DFT results

| compound | symmetry | system | theory | remark | result |
|---|---|---|---|---|---|
| 3R-MoS2 | - | P interstitial defect (P_i) | DFT-HSE06 | - | shortest P–S separation, defect charge 0 1.91 angstrom; shortest P–S separation, defect charge -1 1.88 angstrom |
| zinc-blende CdS | F-43m | interstitial P | DD-RSH-CAM | the guest may have taken a host atom's site | shortest P–S separation, defect charge -1 2.09 angstrom |